Formula	Case	Functional	Remark	Quadrupole coupling C_Q of ⁷¹Ga [MHz]
amorphous InGaZnO4 (cooled at 3 K/ps)	Ga atom (bonded to 5 O; to 4 O without the defect; 3.25 Å from the defect) at an O vacancy with one H 3.6 Å away (charge -1; as H on metal; the missing O was bonded to 2 In and 1 Zn; the metals nearest to the vacant site are Zn at 1.4 Å, Ga at 1.5 Å, In at 2.4 Å, Zn at 2.9 Å and Zn at 3.5 Å)	LAK on r2SCAN geometries	such values missed their lab check; a learned potential made the glass; metals trap two of the electrons, and in HSE06 such forms are almost never as stable as charge +1	12.5